[HSE06] orthorhombic GaCdCuS3 (C222_1, orthorhombic): theoretical direct gap Eg^dir = 1.93 eV, theoretical Eg^SOC = 1.92 eV
[the study of doping limits (r2SCAN+rVV10, against HSE06's band edges)] Er2MgTe4 (Fd-3m): n-type Fermi-level pinning position below the conduction band edge = -0.74 eV, p-type pinning level E_pin − E_VBM = -0.08 eV, larger of the doping-limit offsets EC − E_lim(n) and E_lim(p) − EV = -0.08 eV